When a single Mn adatom on Al(100) is calculated with transition-state theory on PBEsol with r²SCAN+rVV10's prefactor (remark: the same calculation in r2SCAN+rVV10 missed its lab check on barriers), the per-path rate constant for hopping in the lowest-barrier direction at 25 °C is 6.7e-06 s⁻¹, the per-path rate constant for hopping in the lowest-barrier direction at 100 °C is 0.027 s⁻¹, the per-path rate constant for hopping in the lowest-barrier direction at 250 °C is 360 s⁻¹ and the per-path rate constant for hopping in the lowest-barrier direction at 400 °C is 68000 s⁻¹.
We ran transition-state theory on RPBE with r²SCAN+rVV10's prefactor on an isolated Cu atom adsorbed on Pt(111) covered by two pseudomorphic Ru overlayers (remark: not checked against measurements; the added element's arrangement is assumed; only a scale, as the barrier is under 3 kT) and found that its per-path rate constant for hopping in the lowest-barrier direction at 250 °C is 2.6e+11 s⁻¹ and its per-path rate constant for hopping in the lowest-barrier direction at 400 °C is 4.3e+11 s⁻¹.
When a single Zn adatom on Ti(0001) is calculated with transition-state theory on RPBE with PBEsol's prefactor (remark: the same calculation in r2SCAN+rVV10 missed its lab check on barriers), the per-path rate constant for hopping in the lowest-barrier direction at 25 °C is 5.3e+10 s⁻¹ and the per-path rate constant for hopping in the lowest-barrier direction at 100 °C is 1.1e+11 s⁻¹.
When a single Ag adatom on bare InAs(110) is calculated with transition-state theory on rev-vdW-DF2 with r²SCAN+rVV10's prefactor (remark: the same calculation in r2SCAN+rVV10 missed its lab check on barriers), the per-path rate constant for hopping in the lowest-barrier direction at 25 °C is 5.1e+09 s⁻¹, the per-path rate constant for hopping in the lowest-barrier direction at 100 °C is 1.6e+10 s⁻¹ and the per-path rate constant for hopping in the lowest-barrier direction at 250 °C is 5.8e+10 s⁻¹.
When an individual Ti atom on the (100) surface of Au is calculated with transition-state theory on PBEsol with r²SCAN+rVV10's prefactor (remark: the same calculation in r2SCAN+rVV10 missed its lab check on barriers; the adatom is metastable, as it's lower once it enters or rearranges the surface; functionals disagree on its spin), the per-path rate constant for hopping in the lowest-barrier direction at 25 °C is 6.3e-09 s⁻¹, the per-path rate constant for hopping in the lowest-barrier direction at 100 °C is 0.00010 s⁻¹, the per-path rate constant for hopping in the lowest-barrier direction at 250 °C is 6.1 s⁻¹ and the per-path rate constant for hopping in the lowest-barrier direction at 400 °C is 2700 s⁻¹.
We ran transition-state theory on r²SCAN+rVV10 on a single Fe adatom on monolayer MoTe2 (remark: this method missed its lab check on barriers; assumes that the spin changes freely along the path) and found that its per-path rate constant for hopping in the lowest-barrier direction at 25 °C is 1900 s⁻¹, its per-path rate constant for hopping in the lowest-barrier direction at 100 °C is 200000 s⁻¹, its per-path rate constant for hopping in the lowest-barrier direction at 250 °C is 4.1e+07 s⁻¹ and its per-path rate constant for hopping in the lowest-barrier direction at 400 °C is 7.8e+08 s⁻¹.
When one Ag adatom on adsorbate-free anatase TiO₂(101) is calculated with transition-state theory on r²SCAN+rVV10 (remark: this method missed its lab check on barriers; a lower route may have been missed), the per-path rate constant for hopping in the lowest-barrier direction at 25 °C is 0.53 s⁻¹, the per-path rate constant for hopping in the lowest-barrier direction at 100 °C is 240 s⁻¹, the per-path rate constant for hopping in the lowest-barrier direction at 250 °C is 260000 s⁻¹ and the per-path rate constant for hopping in the lowest-barrier direction at 400 °C is 1.3e+07 s⁻¹.
When an individual In atom on the (0001) surface of Re is calculated with transition-state theory on PBEsol with r²SCAN+rVV10's prefactor (remark: the same calculation in r2SCAN+rVV10 missed its lab check on barriers), the per-path rate constant for hopping in the lowest-barrier direction at 25 °C is 3.2e+10 s⁻¹ and the per-path rate constant for hopping in the lowest-barrier direction at 100 °C is 6.8e+10 s⁻¹.
When an individual Cu atom on the (110) surface of V is calculated with transition-state theory on RPBE with PBEsol's prefactor (remark: the same calculation in r2SCAN+rVV10 missed its lab check on barriers; the slab's magnetism may be an artefact), the per-path rate constant for hopping in the lowest-barrier direction at 25 °C is 9.2e+08 s⁻¹, the per-path rate constant for hopping in the lowest-barrier direction at 100 °C is 4.1e+09 s⁻¹, the per-path rate constant for hopping in the lowest-barrier direction at 250 °C is 2.3e+10 s⁻¹ and the per-path rate constant for hopping in the lowest-barrier direction at 400 °C is 5.8e+10 s⁻¹.
We ran transition-state theory on rev-vdW-DF2 with r²SCAN+rVV10's prefactor on a single In adatom on bare TaC(100) (remark: the same calculation in r2SCAN+rVV10 missed its lab check on barriers) and found that its per-path rate constant for hopping in the lowest-barrier direction at 25 °C is 1.2e+09 s⁻¹, its per-path rate constant for hopping in the lowest-barrier direction at 100 °C is 4.4e+09 s⁻¹ and its per-path rate constant for hopping in the lowest-barrier direction at 250 °C is 1.9e+10 s⁻¹.
We ran transition-state theory on r²SCAN+rVV10 on an isolated Ag adatom on Ir(111) under 1.5% biaxial tensile strain (remark: not checked against measurements; the program warned about an electronic state) and found that its per-path rate constant for hopping in the lowest-barrier direction at 25 °C is 1.3e+10 s⁻¹ and its per-path rate constant for hopping in the lowest-barrier direction at 100 °C is 3.3e+10 s⁻¹.
When a single Ag adatom on monolayer 1T-SnS2 is calculated with transition-state theory on HSE06//r²SCAN+rVV10 with r²SCAN+rVV10's prefactor (remark: the same calculation in r2SCAN+rVV10 missed its lab check on barriers; the program warned about an electronic state; may depend on the cell and k-mesh), the per-path rate constant for hopping in the lowest-barrier direction at 25 °C is 2.3e+08 s⁻¹, the per-path rate constant for hopping in the lowest-barrier direction at 100 °C is 1.4e+09 s⁻¹, the per-path rate constant for hopping in the lowest-barrier direction at 250 °C is 1.1e+10 s⁻¹ and the per-path rate constant for hopping in the lowest-barrier direction at 400 °C is 3.6e+10 s⁻¹.
When one Ag adatom on a single-layer h-BN sheet is calculated with transition-state theory on PBEsol (remark: the same calculation in r2SCAN+rVV10 missed its lab check on barriers; the prefactor is assumed, and may be tenfold off; only a scale, as the barrier is under 3 kT), the per-path rate constant for hopping in the lowest-barrier direction at 25 °C is 4e+12 s⁻¹, the per-path rate constant for hopping in the lowest-barrier direction at 100 °C is 5.5e+12 s⁻¹, the per-path rate constant for hopping in the lowest-barrier direction at 250 °C is 8.5e+12 s⁻¹ and the per-path rate constant for hopping in the lowest-barrier direction at 400 °C is 1.2e+13 s⁻¹.
When an individual Nb atom on the (0001) surface of Mg is calculated with transition-state theory on r²SCAN+rVV10 (remark: this method missed its lab check on barriers; only a scale, as the barrier is under 3 kT), the per-path rate constant for hopping in the lowest-barrier direction at 25 °C is 2.5e+11 s⁻¹, the per-path rate constant for hopping in the lowest-barrier direction at 100 °C is 3.5e+11 s⁻¹, the per-path rate constant for hopping in the lowest-barrier direction at 250 °C is 5.2e+11 s⁻¹ and the per-path rate constant for hopping in the lowest-barrier direction at 400 °C is 6.5e+11 s⁻¹.
When a single Na adatom on bare α-quartz SiO2(0001), closed by siloxane bridges is calculated with transition-state theory on r²SCAN+rVV10 (remark: this method missed its lab check on barriers; the search for paths was incomplete; a saddle lies slightly off the traced path; the prefactor is assumed, and may be tenfold off; only a scale, as the barrier is under 3 kT), the per-path rate constant for hopping in the lowest-barrier direction at 100 °C is 6.7e+11 s⁻¹, the per-path rate constant for hopping in the lowest-barrier direction at 250 °C is 1.9e+12 s⁻¹ and the per-path rate constant for hopping in the lowest-barrier direction at 400 °C is 3.6e+12 s⁻¹.
When an individual Pt atom on the (100) surface of Pd is calculated with transition-state theory on PBEsol (remark: the same calculation in r2SCAN+rVV10 missed its lab check on barriers), the per-path rate constant for hopping in the lowest-barrier direction at 25 °C is 6.8e-07 s⁻¹, the per-path rate constant for hopping in the lowest-barrier direction at 100 °C is 0.0036 s⁻¹, the per-path rate constant for hopping in the lowest-barrier direction at 250 °C is 63 s⁻¹ and the per-path rate constant for hopping in the lowest-barrier direction at 400 °C is 14000 s⁻¹.
When a single Sn adatom on bare ZrN(100) is calculated with transition-state theory on rev-vdW-DF2 with r²SCAN+rVV10's prefactor (remark: the same calculation in r2SCAN+rVV10 missed its lab check on barriers; the program warned about an electronic state), the per-path rate constant for hopping in the lowest-barrier direction at 25 °C is 6.8e-09 s⁻¹, the per-path rate constant for hopping in the lowest-barrier direction at 100 °C is 0.00010 s⁻¹, the per-path rate constant for hopping in the lowest-barrier direction at 250 °C is 5.8 s⁻¹ and the per-path rate constant for hopping in the lowest-barrier direction at 400 °C is 2500 s⁻¹.
We ran transition-state theory on PBEsol with r²SCAN+rVV10's prefactor on an individual Ge atom on the (100) surface of Ta (remark: the same calculation in r2SCAN+rVV10 missed its lab check on barriers) and found that its per-path rate constant for hopping in the lowest-barrier direction at 25 °C is 4.4e-23 s⁻¹, its per-path rate constant for hopping in the lowest-barrier direction at 100 °C is 4.9e-16 s⁻¹, its per-path rate constant for hopping in the lowest-barrier direction at 250 °C is 5.2e-08 s⁻¹ and its per-path rate constant for hopping in the lowest-barrier direction at 400 °C is 0.0015 s⁻¹.
When a single gallium adatom on a bare MgO(100) surface is calculated with transition-state theory on PBEsol with r²SCAN+rVV10's prefactor (remark: the same calculation in r2SCAN+rVV10 missed its lab check on barriers; only a scale, as the barrier is under 3 kT), the per-path rate constant for hopping in the lowest-barrier direction at 25 °C is 8.7e+10 s⁻¹, the per-path rate constant for hopping in the lowest-barrier direction at 100 °C is 1.5e+11 s⁻¹, the per-path rate constant for hopping in the lowest-barrier direction at 250 °C is 2.9e+11 s⁻¹ and the per-path rate constant for hopping in the lowest-barrier direction at 400 °C is 4.1e+11 s⁻¹.
When an isolated Ti adatom on Cu(110) under 3% biaxial tensile strain is calculated with transition-state theory on RPBE with r²SCAN+rVV10's prefactor (remark: not checked against measurements; the adatom is metastable, as it's lower once it enters or rearranges the surface), the per-path rate constant for hopping in the lowest-barrier direction at 25 °C is 7.5e+09 s⁻¹, the per-path rate constant for hopping in the lowest-barrier direction at 100 °C is 2.4e+10 s⁻¹ and the per-path rate constant for hopping in the lowest-barrier direction at 250 °C is 9.1e+10 s⁻¹.
We ran transition-state theory on rev-vdW-DF2 with r²SCAN+rVV10's prefactor on a single In adatom on Si(100)-(2×1), with one OH and one H on each dimer, and every OH on the same side of the row (remark: the same calculation in r2SCAN+rVV10 missed its lab check on barriers) and found that its per-path rate constant for hopping in the lowest-barrier direction at 25 °C is 270 s⁻¹, its per-path rate constant for hopping in the lowest-barrier direction at 100 °C is 24000 s⁻¹, its per-path rate constant for hopping in the lowest-barrier direction at 250 °C is 4.1e+06 s⁻¹ and its per-path rate constant for hopping in the lowest-barrier direction at 400 °C is 7.1e+07 s⁻¹.
When a single iron adatom on a bare RuAl(110) surface is calculated with transition-state theory on RPBE with rev-vdW-DF2's prefactor (remark: the same calculation in r2SCAN+rVV10 missed its lab check on barriers), the per-path rate constant for hopping in the lowest-barrier direction at 25 °C is 0.72 s⁻¹, the per-path rate constant for hopping in the lowest-barrier direction at 100 °C is 250 s⁻¹, the per-path rate constant for hopping in the lowest-barrier direction at 250 °C is 200000 s⁻¹ and the per-path rate constant for hopping in the lowest-barrier direction at 400 °C is 8.2e+06 s⁻¹.
We ran transition-state theory on HSE06//r²SCAN+rVV10 with r²SCAN+rVV10's prefactor on a single Ni adatom on monolayer WSe2 under 3% of biaxial tension (remark: the same calculation in r2SCAN+rVV10 missed its lab check on barriers; the adatom is metastable, as it's lower once it enters or rearranges the surface) and found that its per-path rate constant for hopping in the lowest-barrier direction at 25 °C is 0.0018 s⁻¹, its per-path rate constant for hopping in the lowest-barrier direction at 100 °C is 2.3 s⁻¹, its per-path rate constant for hopping in the lowest-barrier direction at 250 °C is 8100 s⁻¹ and its per-path rate constant for hopping in the lowest-barrier direction at 400 °C is 740000 s⁻¹.
We ran transition-state theory on r²SCAN+rVV10 on a single Hf adatom supported on a WS₂ monolayer sheet (remark: this method missed its lab check on barriers; the adatom is metastable, as it's lower once it enters or rearranges the surface; functionals disagree on its spin) and found that its per-path rate constant for hopping in the lowest-barrier direction at 25 °C is 5.9 s⁻¹, its per-path rate constant for hopping in the lowest-barrier direction at 100 °C is 1300 s⁻¹, its per-path rate constant for hopping in the lowest-barrier direction at 250 °C is 600000 s⁻¹ and its per-path rate constant for hopping in the lowest-barrier direction at 400 °C is 1.8e+07 s⁻¹.